wurtzite GaN in P63mc, Be_i-Fe_Ga pair, charge +2, Cs symmetry, local vibrational mode: the 2nd highest of 5
functional: r²SCAN
fractional contribution of the defect's beryllium atom to the kinetic energy of the mode: 0.62
fraction of the mode's kinetic energy on an N atom 1.68 Å from the defect's Be (larger fraction of 2 such atoms): 0.11
kinetic energy distribution (KED) fraction for the more weakly contributing of 2 N atoms located 1.68 Å from the defect Be: 0.10
angle between the c axis and the displacement of the defect Be atom: 90 degrees